Computed values

Compound & Case & Theory & Remark & Electron barrier (interface that the polarization points away from) [eV] & Electron barrier (interface that the polarization points toward) [eV] & Hole barrier (interface that the polarization points away from) [eV] & Hole barrier (interface that the polarization points toward) [eV] \\
\hline
P4mm PbTiO₃(001) ferroelectric capacitor with RuO₂-terminated SrRuO₃(001) top and bottom electrodes in short circuit & PbO-terminated film of 17 cation planes, cubic perovskite SrRuO₃ electrodes coherently strained to the film, sharp interfaces, monodomain & HSE06 band edges on the r2SCAN+rVV10 line-up & this method missed its lab check; a band edge is near the Fermi level in r2SCAN+rVV10, so carriers may spill into the film & 1.83 & 0.51 & 1.05 & 2.37 \\
a shorted capacitor of polar (Pca21) Hf0.5Zr0.5O2 (111) between Ru(0001) electrodes & 6 cation planes thick, ordered alloy, hcp Ru strained to fit the film, abrupt single-domain model, polarization counted from cubic fluorite, with Si in place of all the outermost cations at its top interface, polarized away from the top interface & TASK on r2SCAN+rVV10 geometries & the same calculation in HSE06 missed its lab check; the film became distorted at an interface & 2.10 & 2.37 & 3.13 & 2.87 \\
P4mm BaTiO₃(001) ferroelectric capacitor with RuO₂-terminated SrRuO₃(001) top and bottom electrodes in short circuit & film: 17 cation layers, termination: BaO, biaxial strain: -1%, electrodes: SrRuO₃ (cubic perovskite) strained to the film, model: abrupt single-domain & r2SCAN+rVV10 & the same calculation in HSE06 missed its lab check; sensitive to spin; a band edge is near the Fermi level in r2SCAN+rVV10, so carriers may spill into the film & 1.18 & 0.19 & 1.06 & 2.04 \\
a shorted capacitor of tetragonal (P4mm) BaTiO3 (001) between Pt(001) electrodes & 16 cation planes thick, ending in TiO2 below and BaO above, fcc Pt strained to fit the film, abrupt single-domain model, polarized toward the top interface, reached by spontaneous reversal from the opposite polarity & r2SCAN+rVV10 & the same calculation in HSE06 missed its lab check & 0.42 & 1.07 & 1.82 & 1.17 \\
zero-bias junction of FE HfO₂(001) (Pca2_1) with W-terminated WN(0001) on both sides & film: 8 cation layers, single domain, electrodes: NiAs-type WN strained to film, interfaces: abrupt, polarization reference: cubic fluorite & TASK on r2SCAN+rVV10 geometries & the same calculation in HSE06 missed its lab check; the electrode is strained by up to 6.7% & 2.09 & 2.55 & 3.76 & 3.29 \\
zero-bias junction of FE Hf₀.₅Zr₀.₅O₂(001) (Pca2_1) with Ti-terminated TiN(111) on both sides & cation-ordered alloy, 8 cation planes thick, rocksalt TiN coherently strained to the film, sharp interfaces, no domain walls, P with respect to cubic fluorite, oxygen excess of 1/6 per outermost cation at the upper interface, P away from that interface & PBEsol with a finer k-mesh on r2SCAN+rVV10 geometries & the same calculation in HSE06 missed its lab check; the film became distorted at an interface & 0.65 & 0.46 & 3.37 & 3.56 \\
shorted metal-ferroelectric-metal structure of Pca2_1 Hf₀.₅Zr₀.₅O₂(001) with Mo(110) as top and bottom electrodes & 8 cation planes thick, ordered alloy, bcc Mo strained to fit the film, single domain, polarization counted from cubic fluorite, with Si in place of all the outermost cations at its top interface, polarized toward the top interface & PBEsol with a finer k-mesh on r2SCAN+rVV10 geometries & the same calculation in HSE06 missed its lab check; an interface reacted & 1.29 & 0.72 & 2.73 & 3.31 \\
(0001) slab of AlN in the wurtzite structure between the MoO₂ faces of shorted SrMoO₃(001) electrodes & 8 cation planes thick, cubic perovskite SrMoO3 strained to fit the film, single domain & HSE06 band edges on the r2SCAN+rVV10 line-up & this method missed its lab check; an electrode reconstructed; an interface reacted; sensitive to spin & 3.68 & 2.34 & 1.95 & 3.29 \\
zero-bias junction of FE HfO₂(001) (Pca2_1) with Nb-terminated NbN(111) on both sides & d = 8 cation planes, B1-phase NbN strained to be commensurate with the film, one domain, abrupt junctions, P referred to the cubic fluorite parent phase & LDA on r2SCAN+rVV10 geometries & the same calculation in HSE06 missed its lab check & 1.11 & 1.72 & 3.23 & 2.62 \\
a shorted capacitor of polar (Pca21) Hf0.5Zr0.5O2 (001) between W(110) electrodes & 8 cation planes thick, ordered alloy, bcc W strained to fit the film, abrupt single-domain model, polarization counted from cubic fluorite, with 1/6 O removed for each outermost cation at its top interface, polarized toward the top interface & LDA on r2SCAN+rVV10 geometries & the same calculation in HSE06 missed its lab check & 1.31 & 1.41 & 2.69 & 2.59 \\
shorted metal-ferroelectric-metal structure of Pca2_1 ZrO₂(111) with Ru(0001) as top and bottom electrodes & thickness 6 cation layers, hcp-Ru strained to the film's in-plane lattice, single domain, abrupt interfaces, cubic fluorite as the polarization reference & TASK on r2SCAN+rVV10 geometries & the same calculation in HSE06 missed its lab check & 1.96 & 2.21 & 3.12 & 2.88 \\
a shorted capacitor of tetragonal (P4mm) BaTiO3 (001) between V(001) electrodes & 17 cation planes thick, ending in TiO2, bcc V strained to fit the film, abrupt single-domain model & HSE06 band edges on the r2SCAN+rVV10 line-up & this method missed its lab check; the electrode is strained by up to 5.9%; carriers spilled into the film in r2SCAN+rVV10, so barriers and fields reflect a pinned band edge, not the interface & 0.41 & 0.19 & 2.91 & 3.13 \\
short-circuited capacitor of tetragonal P4mm BaTiO₃(001) with O-terminated RuO₂(110) electrodes & 11 cation planes thick, ending in BaO, rutile RuO2 strained to fit the film, single domain & spin-polarized r2SCAN+rVV10 on geometries relaxed without spin & the same calculation in HSE06 missed its lab check; an interface reacted; sensitive to spin & 0.72 & 0.71 & 1.48 & 1.50 \\